DFT results

1. In$_{2}$GaPAs$_{2}$ (Cm): DFT (PBEsol) shear modulus (Hill average) 33.00 GPa, Young's modulus (Hill average) 84.36 GPa, Poisson's ratio (Hill average) 0.278, Vickers hardness (empirical estimate) 4.984 GPa, longitudinal speed of sound in a polycrystal 4.521 km/s, transverse speed of sound in a polycrystal 2.507 km/s